DFT results

VTi2Pt2S10 (space group P-3m1), on the lattice of VSn2Pt2S10 by LDA => computed band gap 0.00 eV
CrO (space group P42/mmc), -2.4% biaxial strain in the (001) plane by LDA => computed band gap 0.00 eV
C10H14O4Pt (space group P-1), -1% biaxial strain in the (001) plane by HSE06 => computed band gap 3.49 eV
rhombohedral Mg₂PbHg₄Se₇ (space group R3m) by r2SCAN => computed band gap 0.21 eV
Mn4GaZn (space group Cmmm), on the lattice of Mn4GaAl by PBEsol => computed band gap 0.00 eV
rhombohedral CuPdSn₆ (space group R3̄), on the lattice of CuAuSn6 by HSE06 => computed band gap 0.00 eV
orthorhombic Ti₂BAs (space group Cmcm) by PBEsol => computed band gap 0.00 eV
triclinic CdHgGe₂P₃As (space group P1) by HSE06 => computed band gap 0.96 eV
orthorhombic Pb₂MgZnTe₄ (space group Pmmm) by WC => computed band gap 0.00 eV
tetragonal Ac₂Lu₄O₈IBr (space group I4/mmm) by HSE06 => computed band gap 2.89 eV
Ca2Cr2O5 (space group P4/mmm), on the lattice of Ca2Ti2O5 by r2SCAN => computed band gap 0.00 eV
cubic BaSrHgGe (space group F4̄3m) by HSE06 => computed band gap 0.15 eV
orthorhombic IrPtRh₄Ni₂Al₈ (space group Imm2), -4.5% uniaxial strain along [001], other dimensions held by BEEF-vdW => computed band gap 0.00 eV
trigonal Rh₅PtNi₄ (space group P3m1), -3.6% uniaxial strain along [0001] by HSE12 => computed band gap 0.00 eV
NbW2S3Te3 (space group Cm), +1.2% biaxial strain in the (100) plane by HSE06+D3(BJ) => computed band gap 0.00 eV
rhombohedral Sn₂Si₆C₇Ge (space group R3m) by r2SCAN => computed band gap 0.00 eV
cubic PtLi₇ (space group Fm3̄m), +2% biaxial strain in the (001) plane by PBEsol => computed band gap 0.00 eV
hexagonal La₃CuZrS₇ (space group P6₃) by r2SCAN => computed band gap 2.12 eV
tetragonal Ni₅AuIn₂ (space group I4/mmm), on the lattice of CoNi5In2 by HSE06 (remark: doubtful: it relaxed to a cell whose proportions differ from the given one's by over 8%) => computed band gap 0.00 eV
cubic CuInSn (space group F4̄3m) by LDA => computed band gap 0.00 eV
monoclinic FeNi₄Cu₂ (space group C2/m) by OFR2 => computed band gap 0.00 eV
C6H4Br2O2S (space group Pc) by DSH => computed band gap 5.87 eV
Li3PO4 (space group Pnma), +3% biaxial strain in the (010) plane by PBEsol => computed band gap 5.58 eV; vs experimental value: unstrained Li3PO4 (γ, Pnma): band gap 8.0 eV (single crystal)
Cd3Hg2Se5 (space group Imm2) by mBEEF => computed band gap 0.40 eV
monoclinic HfNbSe₂Te₂ (space group C2/m), -0.5% biaxial strain in the (100) plane by HSE06 => computed band gap 0.00 eV
Ti5W4Ir (space group P4/mmm) by WC => computed band gap 0.00 eV
triclinic C₆H₁₀Cl₄N₄Pt (space group P1̄), at 1.5 GPa by HSE06+D3 => computed band gap 3.87 eV
rhombohedral Ca₂Ni₃As (space group R3̄m) by optB88-vdW => computed band gap 0.00 eV
L12 TiPd₃, -3.6% uniaxial strain along [111] by HSE06 => computed band gap 0.00 eV
trigonal LaHfSbO₆ (space group P312) by HSE06 => computed band gap 5.23 eV
tetragonal Sr₂AgPd₃Al₄ (space group P4̄m2) by PBEsol => computed band gap 0.00 eV
Ge4Se3Te (space group Pm), +0.8% uniaxial strain along [010] by rev-vdW-DF2 => computed band gap 0.45 eV